Calculated properties

compound	space group	theory	elastic stiffness constant C44 [GPa]	Hill-averaged Poisson ratio	longitudinal sound speed in the polycrystalline material [km/s]	transverse wave speed cT in a polycrystalline solid [km/s]	θD from the mean sound velocity [K]
Cd5S2Se2Te	I-4m2	PET-OMat-S (machine-learned potential)	21.85	0.344	3.591	1.751	189.5